Computed values

According to r²SCAN, Cl at the Rh(111)/TiN(111) coincidence interface with Ti-terminated TiN (area per solute 1.00 nm², supercell with 16:13 surface cells, rotation angle 13.9°, in-plane strains in TiN of -0.4% and -0.4%) (remark: not checked against measurements; an idealized interface, with no sites tried inside the TiN; the conductor would break within itself first) has a ΔE_seg (free surface) for a solute moving from a bulk Rh substitutional site onto the TiN fracture surface, negative if bound of -6.62 eV. According to r²SCAN, Mn-doped Σ7 (321)[-111] symmetric tilt grain boundary in fcc Rh (one segregated atom for every 0.81 nm² of boundary) (remark: not checked against measurements; the host has moments that may be an artifact) has an energy change on moving the solute from a substitutional site in bulk Rh to its most stable site on either fracture surface of -0.57 eV. At the r²SCAN level, Al at the coincidence interface of Rh(111) with β-Si3N4(0001) (one solute atom per 1.56 nm², matched at 25:3 surface cells, rotated by 30°, Si3N4 strained by 2% and 2%) (remark: not checked against measurements; an idealized interface, with no sites tried inside the Si3N4; the host has moments that may be an artifact) shows an E_seg,FS (solute, bulk Rh substitutional site to Rh fracture surface, negative if bound) of -0.31 eV.